DFT results

According to transition-state theory on ωB97M-V//r2SCAN+rVV10, the reaction [C7H18NO2Si]* + Ru(tmm)(CO)3 → [C7H18NO2Si]Ru(tmm)(CO)2* + CO (Ru(tmm)(CO)3 = tricarbonyl(trimethylenemethane)ruthenium) at a full inhibitor layer of (3-aminopropyl)triethoxysilane (bound by APTES + H* → SiC7H18NO2* + C2H6O; 1.4 per nm²), less one molecule per cell, on amorphous SiO2 with 4.1 OH/nm² (1.45 nm² cell, gas at 10 Pa) (remark: not checked against measurements; an unconfirmed saddle; one patch of a glass that a learned potential made; the slab has a lower form; with estimated vibrations) has a lg(r_net / s⁻¹) per site, competing pathways excluded, T = 150 °C of -19.8, a lg(r_net / s⁻¹) per site, competing pathways excluded, T = 250 °C of -16.4 and a lg(r_net / s⁻¹) per site, competing pathways excluded, T = 350 °C of -14.0.
At the transition-state theory on optB88-vdW//r2SCAN+rVV10 level, the reaction [C2H3O2]* + Hf(MeCp)2Me2 → Me* + [C2H3O2]Hf(MeCp)2Me (Hf(MeCp)2Me2 = dimethylbis(methylcyclopentadienyl)hafnium) at a full inhibitor layer of acetic acid (bound by AcOH + NH2* → C2H3O2* + NH3; 4.3 per nm²) on a-Si3N4 with 4.3 NH2/nm² and 4.3 NH/nm² (1.16 nm² cell, gas at 10 Pa) (remark: not checked against measurements; an unconfirmed saddle; its edge-sharing tetrahedra may be unusually reactive; one patch of a glass that a learned potential made; the slab has a lower form; with estimated vibrations) shows a lg(r_net / s⁻¹) per site, competing pathways excluded, T = 150 °C of -20.1, a lg(r_net / s⁻¹) per site, competing pathways excluded, T = 250 °C of -16.8 and a lg(r_net / s⁻¹) per site, competing pathways excluded, T = 350 °C of -14.7.